DFT results

[r2SCAN] LaPtAu₂ (C2/c) (remark: elastically unstable): C46 = 33.0 GPa
[r²SCAN+rVV10] Rb₂CuSbCl₆ (Fm-3m): mean Bader charge on rubidium atoms = 0.89 e, mean Bader charge on copper atoms = 0.77 e, mean Bader charge on antimony atoms = 1.60 e, mean Bader charge on chlorine atoms = -0.69 e
[r²SCAN+rVV10 shifted to the HSE06 gap] Cs2Ho2PaS6 (C2/m): index of refraction at 589 nm for light polarized perpendicular to the ab-plane = 2.08, na(589 nm) = 2.45, RI at 589 nm (along b) = 2.47
[r²SCAN+U+rVV10] CsKMoBr6 (P312): mean Bader charge on cesium atoms = 0.87 e, mean Bader charge on potassium atoms = 0.85 e, mean Bader charge on molybdenum atoms = 1.76 e, mean Bader charge on bromine atoms = -0.58 e